First-principles data

Q: What does TASK on r2SCAN geometries give for InAs (F-43m) with Cl on 3.12% of the As sites (5.6×10²⁰ cm⁻³) (periodic array of neutral dopants, at the undoped r2SCAN+rVV10 lattice, site symmetry mm2, no spin-orbit coupling) (remark: not checked against measurements)?
A: The calculated undoped host band gap is 0.654 eV.

Q: What does TASK on r2SCAN geometries give for heavily doped AlAs (F-43m) with 3.12% substitution of As by S ([S] = 6.8×10²⁰ cm⁻³) (neutral dopants in a periodic supercell, undoped r2SCAN lattice parameters, without SOC) (remark: not checked against measurements)?
A: The calculated undoped host band gap is 2.451 eV.

Q: What does r2SCAN meta-GGA give for beta-Ga$_{2}$O$_{3}$ (C2/m) containing 3.2×10²¹ selenium atoms per cubic centimeter in place of 5.56% of its oxygen atoms (q = 0 dopants in a periodic supercell, 3 Ga first neighbours incl. 1 tetrahedral Ga, undoped-host r2SCAN lattice parameters, scalar-relativistic) (remark: not checked against measurements)?
A: The calculated undoped host band gap is 2.965 eV and the calculated eigenvalue gap between occupied and empty bands of the doped system on the k-mesh used is 1.988 eV.

Q: What does HSE06 on r2SCAN geometries give for InGaZnO4 (R3m) with Br on 6.25% of the O sites (3.1×10²¹ cm⁻³) (crystal with Ga and Zn in separate layers, periodic array of neutral dopants, site beside 1 Ga and 3 Zn, at the undoped r2SCAN lattice, site symmetry 3m, no spin-orbit coupling) (remark: not checked against measurements)?
A: The calculated undoped host band gap is 2.996 eV.

Q: What does TASK on r2SCAN+rVV10 geometries give for HfS2 (P-3m1) with Ta on 4.17% of the Hf sites (6.2×10²⁰ cm⁻³) (bulk layered crystal, periodic array of neutral dopants, at the undoped r2SCAN+rVV10 lattice, site symmetry -3m, no spin-orbit coupling) (remark: not checked against measurements)?
A: The calculated undoped host band gap is 1.941 eV.

Q: What does r2SCAN on r2SCAN+rVV10 geometries give for γ-InSe in space group R3m with N on 6.25% of its Se sites, N(N) = 1.1×10²¹ cm⁻³ (layered bulk, periodic neutral impurities, site with 3 In neighbors in the layer's upper half (z), cell held at the host r2SCAN+rVV10 lattice, point group 3m at the dopant, SOC neglected) (remark: not checked against measurements)?
A: The calculated undoped host band gap is 0.814 eV.

Q: What does HSE06 on r2SCAN geometries give for ZnO (space group P63mc) doped with 2.6×10²¹ cm⁻³ Ge (6.25% of the Zn sublattice) (periodic charge-neutral dopants, lattice of the undoped crystal from r2SCAN, site point group m, no spin-orbit coupling) (remark: not checked against measurements)?
A: The calculated undoped host band gap is 2.514 eV and the calculated eigenvalue gap between occupied and empty bands of the doped system on the k-mesh used is 2.005 eV.